First-principles data

Q: What does rev-vdW-DF2 give for the reaction Ru(EtCp)2* → Ru(cyclo[C(CHCH3)CHCHCHCH])(EtCp)* + H* on Ru(0001)?
A: The r(C···H) of the scissile bond in the transition structure is 1.45 angstrom, the imaginary frequency of the transition state (magnitude, rigid slab) is 849 1/cm, the q_ads(TS), net Bader charge is -0.06 e and the ΔZPE‡ (forward) is -0.14 eV.